Calculated properties

Task: estimate the DFT-r2SCAN result for Ag(111) surface.
Answer: work function 4.41 eV
In experiments on it, the work function is 4.6 eV (single crystal, (111) face, UPS secondary electron cutoff).

Task: estimate the DFT-r2SCAN result for SnPbRu4Zr2(113) surface in P4/mmm, tetragonal.
Answer: work function 3.92 eV